a-Si3N4 with an areal density of 4.3 per nm² for NH2 and 4.3 per nm² for NH, reaction [C2H3O2]* + MoCp2H2 → H* + [C2H3O2]MoH(C5H5)2 (MoCp2H2 = bis(cyclopentadienyl)dihydridomolybdenum) at a full inhibitor layer of acetic acid (bound by AcOH + NH2* → C2H3O2* + NH3; 4.3 per nm²), less one molecule per cell,, at a gas pressure of 10 Pa, in a 1.16 nm² simulation cell by transition-state theory on r2SCAN+rVV10 (remark: not checked against measurements; a higher saddle may lie on the way; an unconfirmed saddle; its edge-sharing tetrahedra may be unusually reactive; one patch of a glass that a learned potential made; the slab has a lower form; with estimated vibrations) -> Arrhenius activation energy of the reaction from the adsorbed state (250 °C) 3.10 eV, log10 of the prefactor of the reaction from the adsorbed state in s⁻¹ (250 °C) 11.5, log10 of the rate constant of the reaction from the adsorbed state in s⁻¹ (250 °C) -18.3, log10 of the reverse rate constant in s⁻¹ (250 °C) -5.2, log10 of the reaction probability per collision (250 °C) -28.0
a-MoO3 with 4.1 OH/nm² (Mo native oxide model), reaction [C2H5O]* + MoO2Cl2 → Cl* + [C2H5O]MoO2Cl at a full inhibitor layer of ethanol (bound by EtOH + OH* → C2H5O* + H2O; 3.4 per nm²), at a gas pressure of 10 Pa, in a 1.46 nm² simulation cell by transition-state theory on HSE06-D3(BJ)//r2SCAN+rVV10 (remark: not checked against measurements; a structure isn't fully relaxed; from a constrained structure, not a true saddle; one patch of a glass that a learned potential made; with estimated vibrations) -> Arrhenius activation energy of the reaction from the adsorbed state (400 °C) 0.37 eV, log10 of the rate constant of the reaction from the adsorbed state in s⁻¹ (400 °C) 10.4, log10 of the reverse rate constant in s⁻¹ (400 °C) 13.1, log10 of the reaction probability per collision (400 °C) -1.7
bare ruthenium(0001), reaction Ru(EtCp)2 → C14H17Ru* + H* (by C-H scission; Ru(EtCp)2 = bis(ethylcyclopentadienyl)ruthenium) at a full inhibitor layer of CF3C2H4SH (bound by CF3C2H4SH → C3H4SF3* + ½ H2; 5.7 per nm²), at a gas pressure of 10 Pa, in a 1.57 nm² simulation cell by transition-state theory on rev-vdW-DF2//r2SCAN+rVV10 (remark: not checked against measurements; from a constrained structure, not a true saddle; with estimated vibrations) -> Arrhenius activation energy of the reaction from the adsorbed state (250 °C) 7.00 eV, log10 of the rate constant of the reaction from the adsorbed state in s⁻¹ (250 °C) -54.6, log10 of the reaction probability per collision (250 °C) -69.5
amorphous HfO2 surface bearing 6.7 OH groups per nm², reaction [C8H17S]* + Hf(NMe2)4 → NMe2* + [C8H17S]Hf(NMe2)3 (Hf(NMe2)4 = tetrakis(dimethylamido)hafnium) at a full inhibitor layer of 1-octanethiol (bound by OctSH + OH* → C8H17S* + H2O; 4.2 per nm²), at a gas pressure of 10 Pa, in a 1.19 nm² simulation cell by transition-state theory on optB88-vdW//r2SCAN+rVV10 (remark: not checked against measurements; a higher saddle may lie on the way; from a constrained structure, not a true saddle; one patch of a glass that a learned potential made; with estimated vibrations) -> Arrhenius activation energy of the reaction from the adsorbed state (250 °C) 3.04 eV, log10 of the rate constant of the reaction from the adsorbed state in s⁻¹ (250 °C) -21.8, log10 of the reverse rate constant in s⁻¹ (250 °C) 12.9, log10 of the reaction probability per collision (250 °C) -33.3
bare W(110), reaction Al(iBu)3 → Al(iBu)2* + iBu* (Al(iBu)3 = triisobutylaluminium) at a full inhibitor layer of aniline (bound by aniline → C6H6N* + ½ H2; 2.7 per nm²), less one molecule per cell,, 1.48 nm² cell, gas at 10 Pa by transition-state theory on optB88-vdW//r2SCAN+rVV10 (remark: not checked against measurements; from a constrained structure, not a true saddle; with estimated vibrations) -> Arrhenius activation energy of the reaction from the adsorbed state (250 °C) 0.72 eV, log10 of the rate constant of the reaction from the adsorbed state in s⁻¹ (250 °C) 4.8, log10 of the reverse rate constant in s⁻¹ (250 °C) 5.8, log10 of the forward rate per site in s⁻¹, ignoring the reverse reaction (250 °C) 4.1
bare molybdenum(110), reaction Mo(cht)(CO)3 → Mo(cht)(CO)2* + CO* (Mo(cht)(CO)3 = tricarbonyl(cycloheptatriene)molybdenum) at a full inhibitor layer of aniline (bound by aniline → C6H6N* + ½ H2; 2.6 per nm²), at a gas pressure of 10 Pa, in a 1.54 nm² simulation cell by transition-state theory on optB88-vdW//r2SCAN+rVV10 (remark: not checked against measurements; from a constrained structure, not a true saddle; its electronic state is in doubt; the top is only an upper limit; the top may be a constrained point on the way into the layer; with estimated vibrations) -> Arrhenius activation energy of the reaction from the adsorbed state (250 °C) 2.65 eV, log10 of the rate constant of the reaction from the adsorbed state in s⁻¹ (250 °C) -15.9
TiN(100) (clean surface), reaction Mo(CO)6 → Mo(CO)5* + CO* at a full inhibitor layer of benzenethiol (bound by PhSH → C6H5S* + ½ H2; 2.8 per nm²), less one molecule per cell,, at a gas pressure of 10 Pa, in a 1.78 nm² simulation cell by transition-state theory on optB88-vdW//r2SCAN+rVV10 (remark: not checked against measurements; its electronic state is in doubt; the inhibitors move aside, over an unknown barrier; with estimated vibrations) -> Arrhenius activation energy of the reaction from the adsorbed state (250 °C) 1.09 eV, log10 of the rate constant of the reaction from the adsorbed state in s⁻¹ (250 °C) 2.6, log10 of the forward rate per site in s⁻¹, ignoring the reverse reaction (250 °C) -1.7
bare rhodium(111), reaction MoCl5 → MoCl4* + Cl* at a full inhibitor layer of (dimethylamino)trimethylsilane (bound by SiMe3(NMe2) → SiC5H14N* + ½ H2; 2.0 per nm²), at a gas pressure of 10 Pa, in a 0.99 nm² simulation cell by transition-state theory on rev-vdW-DF2//r2SCAN+rVV10 (remark: not checked against measurements; an unconfirmed saddle; its electronic state is in doubt; r2SCAN+rVV10's magnetism here may be an artefact; the inhibitors move aside, over an unknown barrier; with estimated vibrations) -> Arrhenius activation energy of the reaction from the adsorbed state (400 °C) 0.39 eV, log10 of the rate constant of the reaction from the adsorbed state in s⁻¹ (400 °C) 10.3, log10 of the reverse rate constant in s⁻¹ (400 °C) 13.0, log10 of the forward rate per site in s⁻¹, ignoring the reverse reaction (400 °C) 4.1
bare Cu(111), reaction Ru(EtCp)(dmpd) → C14H19Ru* + H* (by C-H scission; Ru(EtCp)(dmpd) = (2,4-dimethylpentadienyl)(ethylcyclopentadienyl)ruthenium) at a full inhibitor layer of aniline (bound by aniline → C6H6N* + ½ H2; 5.4 per nm²), less one molecule per cell,, 1.48 nm² cell, gas at 10 Pa by transition-state theory on rev-vdW-DF2//r2SCAN+rVV10 (remark: not checked against measurements; a structure isn't fully relaxed; a surface atom is drawn up, over an unknown barrier; from a constrained structure, not a true saddle; with estimated vibrations) -> Arrhenius activation energy of the reaction from the adsorbed state (250 °C) 3.04 eV, log10 of the rate constant of the reaction from the adsorbed state in s⁻¹ (250 °C) -15.2, log10 of the reaction probability per collision (250 °C) -29.8
bare tetragonal W2N(001), β-Mo2N-type, reaction MoCl5 → MoCl3* + Cl* + Cl* (in which further bonds part too), at a gas pressure of 10 Pa, in a 1.46 nm² simulation cell by transition-state theory on optB88-vdW//r2SCAN+rVV10 (remark: r2SCAN+rVV10 missed its lab check on sticking probabilities; its electronic state is in doubt; the slab has a lower form) -> Arrhenius activation energy of the reaction from the adsorbed state (250 °C) 0.38 eV, log10 of the rate constant of the reaction from the adsorbed state in s⁻¹ (250 °C) 9.4, log10 of the forward rate per site in s⁻¹, ignoring the reverse reaction (250 °C) 4.1
dehydrated amorphous SiO2 with 1.4 free OH groups per nm² and strained, exposed Si atoms, reaction HfCl4 → HfCl3* + Cl* (opening one of the surface's Si-O bonds), at a gas pressure of 10 Pa, in a 1.45 nm² simulation cell by transition-state theory on optB88-vdW//r2SCAN+rVV10 (remark: r2SCAN+rVV10 missed its lab check on sticking probabilities; a higher saddle may lie on the way; one patch of a glass that a learned potential made; the slab has a lower form) -> Arrhenius activation energy of the reaction from the adsorbed state (250 °C) 0.38 eV, log10 of the rate constant of the reaction from the adsorbed state in s⁻¹ (250 °C) 9.2, log10 of the reverse rate constant in s⁻¹ (250 °C) -7.0, log10 of the reaction probability per collision (250 °C) 0.0
bare cobalt(0001), reaction [C2H5O]* + MoCl5 → Cl* + [C2H5O]MoCl4* at a full inhibitor layer of ethanol (bound by EtOH → C2H5O* + ½ H2; 5.4 per nm²), less one molecule per cell,, at a gas pressure of 10 Pa, in a 1.47 nm² simulation cell by transition-state theory on optB88-vdW//r2SCAN+rVV10 (remark: not checked against measurements; from a constrained structure, not a true saddle; its electronic state is in doubt; the reference layer relaxed to a lower form; with estimated vibrations) -> Arrhenius activation energy of the reaction from the adsorbed state (400 °C) 1.27 eV, log10 of the rate constant of the reaction from the adsorbed state in s⁻¹ (400 °C) 3.7, log10 of the reverse rate constant in s⁻¹ (400 °C) 0.4, log10 of the forward rate per site in s⁻¹, ignoring the reverse reaction (400 °C) 3.5